Calculated properties

According to r2SCAN+rVV10, an atomically thin sheet of BiGeSbTe4 (space group #160) (N = 2 layers) (remark: doubtful) has a VBM depth below vacuum of 5.31 eV.

According to AM05, CuPt-ordered InAlP$_{2}$ (11$\bar{2}$0) (slab thickness = 8.0 Å) (remark: doubtful: it includes the strain energy of another functional's geometry) has a γ$_{surf}$ of 0.69 J m⁻².

As measured, bulk HfO2 (phase not stated) has a smallest direct gap of 5.9 eV. At the GGA-PBEsol level, hafnia (1 0 0) (space group P4$_{2}$/nmc) (slab thickness = 7.1 Å) shows a calculated direct band gap of 3.886 eV.

At the GGA-PBEsol level, Li$_{4}$AlGa$_{3}$C$_{4}$ (space group P$\bar{4}$3m) (remark: doubtful) shows a mean atomic volume of 9.9 Å^3/atom.

At the rev-vdW-DF2 level, a freestanding sheet of SnGeSb$_{4}$Te$_{8}$ (space group C2/m) (2-layer slab) shows a VBM depth below vacuum of 4.81 eV.

According to GGA-PBE, HfTiIr2Si4 (space group Pm) has an electronic DOS in a window of about ±0.4 eV centered on the Fermi energy of 0.500 states/eV per atom.

According to PET-OMat-S+D3(BJ) (machine-learned potential), Cu incorporated on the Pt sublattice in ZrPtSi (space group Pnma) (1 of 8 replaced) has a substitution energy of 1.70 eV.

According to LDA, Sb substituting for Se (site 1 of 2) in Cd3Hg3Se2Te4 (space group P1) (1 in 4) (remark: doubtful: it includes the strain energy of another functional's geometry) has a substitution energy of 1.47 eV.

According to GGA-PBEsol, a neutral Sn vacancy (site 2 of 2) in TiSn$_{3}$O$_{8}$ (space group Cmmm) (24-atom host supercell) has a mean outward displacement of first-shell atoms from the defect site of 0.146 angstrom and a greatest distance moved by any host atom of 0.201 angstrom.

In experiments on Pd (Fm-3m), the plasma energy is 6.5 eV (crystalline, Drude fit). According to GGA-PBEsol, Pd (space group Fm-3m) has an orientationally averaged unscreened plasma frequency of 7.088 eV and a ρ × λ (directional average) of 4.268 10⁻¹⁶ Ω m².

At the r²SCAN level, B2 ScAg shows an electronic DOS in a window of about ±0.2 eV centered on the Fermi energy of 0.734 states/eV per atom and an average Fermi velocity of 5.154 10⁵ m/s.

According to HSE, Li$_{4}$CuAg$_{3}$S$_{4}$ (space group I$\bar{4}$2m) has a calculated band-gap energy of 1.38 eV.

According to PET-OMAD-S (machine-learned potential), a neutral Bi-on-Te antisite defect (site 7 of 9) in a sheet of Bi$_{5}$SbTe$_{9}$ (30 atoms per supercell, pure elements as reference) has an E$_{form}$ of 0.77 eV.

According to PBE+D3(BJ), Ga incorporated on the Al sublattice (site 1 of 4) in Al$_{4}$Se$_{3}$S (space group R3m) (1 of 16 replaced) (remark: doubtful) has a c of 48.32 angstrom.

According to PBE+D4, Na$_{2}$LiF$_{3}$ (10$\bar{1}$0) (space group P$\bar{3}$m1) (slab thickness = 11.0 Å) has a calculated direct band gap of 5.138 eV.

According to GGA-PBEsol, a neutral F interstitial in wurtzite aluminium phosphide (space group P6$_{3}$mc) (in the aluminum-rich limit, using a cell of 36 atoms) has an E$_{form}$ of -2.02 eV.